Q: What does GGA-PBEsol give for the neutral O self-interstitial (O_i) in Rb4IrO4 (space group I4/m) (36-atom cell, from the pure elements) (remark: not the ground state)?
A: The formation enthalpy is -0.79 eV.

Q: What does MACE-MPA-0 (machine-learned potential) give for neutral Rb on the La site (RbLa) in Rb2LaBiSe4 (space group P2/m) (32-atom cell, from the pure elements)?
A: The formation enthalpy is 4.76 eV.

Task: estimate the SevenNet-l3i5 (machine-learned potential) result for neutral interstitial O (O_i) in ZrTi4NbN6 (space group P3m1) (48-atom cell, from the pure elements).
Answer: formation enthalpy 0.72 eV

Task: estimate the HSE result for neutral Mo on the Si site (MoSi) in MoRu2Si (space group P4/mmm) (32-atom cell, from the pure elements) (remark: doubtful: it includes the strain energy of another functional's geometry).
Answer: formation enthalpy 2.14 eV

Task: estimate the r2SCAN+SOC result for the neutral Zn vacancy (VZn) (site 4 of 4) in ordered ZnS0.25Te0.75 (space group R3m) (32-atom cell, from the pure elements) (remark: doubtful: it includes the strain energy of another functional's geometry).
Answer: formation enthalpy 2.38 eV

Q: What does HSE give for the neutral Al vacancy (VAl) (next to 2 As and 2 Sb) in Ga3Al3As2Sb4 (space group Pmm2) (24-atom cell, from the pure elements) (remark: doubtful: it includes the strain energy of another functional's geometry)?
A: The formation enthalpy is 3.30 eV.

Task: estimate the GGA-PBEsol result for neutral Cu on the Pd site (CuPd) in MgPd2Cu (space group P4/mmm) (32-atom cell, from the pure elements).
Answer: formation enthalpy 0.76 eV

Task: estimate the HSE result for the neutral C vacancy (VC) (next to 1 Fe) in Y2FeC2 (space group C2/m) (30-atom cell, from the pure elements) (remark: doubtful: it includes the strain energy of another functional's geometry).
Answer: formation enthalpy 0.85 eV

Task: estimate the r²SCAN result for a neutral Ge vacancy (4-fold site) in La2Rh4Ge3Si (space group P-4m2) (40-atom cell, from the pure elements).
Answer: formation enthalpy 1.66 eV

Q: What does r²SCAN give for a neutral Au vacancy in BaAu3Ga2 (space group P6/mmm) (36-atom cell, from the pure elements)?
A: The formation enthalpy is 0.72 eV.

Task: estimate the HSE result for neutral interstitial O (O_i) in Pd3AuP8 (space group R-3) (24-atom cell, from the pure elements) (remark: doubtful: it includes the strain energy of another functional's geometry).
Answer: formation enthalpy -0.26 eV

Task: estimate the r2SCAN+SOC result for the neutral Pd vacancy (VPd) (site 1 of 4) in Ca3Pd8Au (space group Cm) (36-atom cell, from the pure elements) (remark: doubtful: it includes the strain energy of another functional's geometry).
Answer: formation enthalpy 1.24 eV